Computed values

Calculations on hexagonal AlMo4GeC2 (No. 187) with PBEsol yield a DOS within ~0.2 eV of E_F of 0.560 states/eV per atom, a polycrystalline shear modulus in the Voigt-Reuss-Hill approximation of 107.3 GPa, a VRH Young's modulus of 275.6 GPa, an elastic stiffness constant C11 of 328.2 GPa, an elastic stiffness constant C12 of 111.7 GPa and an elastic stiffness constant C13 of 173.0 GPa.
Calculations on rhombohedral FeMgF6 (No. 148) with r²SCAN (remark: doubtful: two programs disagree under PBEsol) yield a DOS within ~0.2 eV of E_F of 0.611 states/eV per atom and a spin polarization around the Fermi energy of 100 %.
With PBEsol, we obtain for trigonal CV2 (No. 164) (sheared by +1.8% between the [0001] and [1-100] axes) a DOS within ~0.2 eV of E_F of 0.529 states/eV per atom, a mean magnitude of the group velocity on the Fermi surface of 2.209 10⁵ m/s, a ΔE vs. the undeformed cell of 0.455 meV atom⁻¹ and a shear stress of 0.411 GPa.
Calculations on tetragonal Al3Ru4Mo (No. 123) with PBEsol+SOC yield a DOS within ~0.2 eV of E_F of 0.417 states/eV per atom.
With SCAN, we obtain for trigonal Pt2TaSSe5 (No. 156) (ε_biax = +1.6% in the (0001) plane) a DOS within ~0.2 eV of E_F of 0.263 states/eV per atom.
Calculations on tetragonal Ru2YbP2 (No. 139) with r²SCAN+rVV10 yield a DOS within ~0.2 eV of E_F of 0.665 states/eV per atom.
With r²SCAN-L, we obtain for cubic Rh3Cr (No. 221) a DOS within ~0.2 eV of E_F of 1.058 states/eV per atom, a mean magnitude of the group velocity on the Fermi surface of 4.620 10⁵ m/s, a spin polarization around the Fermi energy of 24.17 % and a highest spin magnetic moment among all atomic sites of 2.360 μ_B.
Calculations on rhombohedral TiHfBS (No. 160) with LDA yield a DOS within ~0.2 eV of E_F of 0.472 states/eV per atom and a mean magnitude of the group velocity on the Fermi surface of 3.729 10⁵ m/s.